DFT results

At the PBEsol on HSE06 geometries level, a substitutional Co impurity at the La site (CoLa) in A-La2O3 (charge -1, spin 3/2, about C3v symmetry, nucleus: La with 7 O at 2.33 to 2.81 Å, 3.3 Å from the atom with the most spin, mean of 3 alike) (remark: hardly checked against measurements for such a metal; the isotropic part lacks core polarization) shows a ¹³⁹La isotropic hyperfine coupling constant of -0.17 MHz and an anisotropic ¹³⁹La hyperfine coupling constant b (A∥ = a + 2b) of 0.25 MHz.